Calculated properties

Compound; Symmetry; System; Method; Remark; Vacuum work function [eV]
W2MoSiC4; P3m1; (11-20) surface, 6.2 Å film; r²SCAN+SOC; doubtful: the cells may differ in a second way, such as a distortion that only some of them made, so their differences needn't come from the stated change; 4.6
CoNiSi; Pnma; (110) surface, 5.9 Å film; vdW-DF-cx; -; 4.6
VTi2Se6; C2/m, No. 12; 2D sheet, 1 ML; r²SCAN+D3(BJ); -; 5.8
aluminum; -; (10-11)-oriented slab, slab thickness of about 11 Å; WC; -; 3.9
(110) AlAuTi surface; I4mm, No. 107; 4.1-Å-thick slab; PBEsol; -; 4.5
(100) Pd2CaSb surface; Pnma, No. 62; 11.3-Å-thick slab; LDA; -; 4.4
Y2Sb; -; (001)-oriented slab, slab thickness of about 8 Å; PBEsol; -; 2.6
(10-10) InCu2Mg surface; P63/mmc, No. 194; 11.3-Å-thick slab; r²SCAN+D3(BJ)-ATM; -; 3.9
TiPt5; Cmmm; (100) surface, 3.9 Å film; AM05; -; 5.2
HfTaSe; P4/nmm; sheet, 3 layers; LDA; -; 4.2
(101) RhTa surface; P4/mmm, No. 123; 9.1-Å-thick slab; HSE06; doubtful: the cells may differ in a second way, such as a distortion that only some of them made, so their differences needn't come from the stated change; 4.6
SnZrS2Se2; -; Al_Sn in a sheet, in-plane strain εxx = εyy = -0.5%, 25% Al; PBEsol; doubtful; 6.3
(10-11) Cu2Ni2Ru surface; R-3m, No. 166; 8.8-Å-thick slab; TM; -; 4.8
(10-10) GaZnIr surface; P-62m, No. 189; 20.5-Å-thick slab; r2SCAN; -; 4.6
(110) CuNi2Co surface; P4/mmm, No. 123; 3.5-Å-thick slab; HSE06; doubtful: the run may have ended in a false, metastable or unconverged electronic or spin state; 4.3
(100) In2Ti surface; Cmmm, No. 65; 8.5-Å-thick slab; r2SCAN; -; 4.3